{"compound": "cubic gallium arsenide", "system": "complex formed by a Ga-on-As antisite defect and a Te-for-As substitution (GaAs–TeAs), charge -1, atom: As with 4 Ga at 2.43 to 2.48 Å, 4.0 Å from the defect", "method": "PBEsol ΔSCF on r²SCAN geometries", "remark": "such values missed their lab check; one k-point can split like atoms by about 0.3 eV", "As 3d core-electron binding energy shift (ΔCEBE) relative to the pristine lattice [eV]": -0.36}